Calculated properties

HSE06 run on InAlP2 (P-4m2), B(P) center, Δμi = 0 for all elements, relative to the elemental phases (remark: not checked against measurements) finished: defect formation energy E^f for a mid-gap Fermi level = 3.35 eV, energetically most favorable charge state, Fermi level halfway between VBM and CBM = -2 e, formation energy at the VBM for charge state 0 = 4.10 eV, formation energy at the VBM for charge state -1 = 4.60 eV, formation energy at the VBM for charge state -2 = 5.61 eV
r2SCAN+rVV10 run on cluster of 6 Pt atoms on a single layer of 1T-PtSe2, lowest-energy isomer identified, without surface reaction (remark: this method missed its lab check; rests on an intact structure that is metastable against reacting with the surface) finished: Eb = [n E_adatom/slab − E_cluster/slab − (n − 1) E_slab]/n = 1.18 eV, dissociation energy for loss of one atom as an isolated adatom = 1.71 eV, energy per metal atom referenced to the bulk phase of the metal = 1.80 eV, per-atom atomization energy of the supported cluster, to free atoms and the bare surface = 4.31 eV, energy to split into supported clusters of 4 and 2 atoms = 2.50 eV, energy to split into supported clusters of 3 and 3 atoms = 3.10 eV
PBEsol on HSE06 geometries run on AlN, Mg(Al)-Sc(Al) pair, charge 0, spin 1/2, about Cs symmetry, nucleus: Al with 4 N at 1.89 to 1.90 Å, 2.86 Å from the atom with the most spin finished: quadrupole coupling constant CQ(²⁷Al) = 1.78 MHz, site spin magnetisation (Voronoi-cell integration) = -0.002 electrons
rev-vdW-DF2 run on elementary step CHCCHO* + * → CHCCO* + H* on Rh(100) (remark: not checked against measurements) finished: ΔrE for separately adsorbed species = -0.02 eV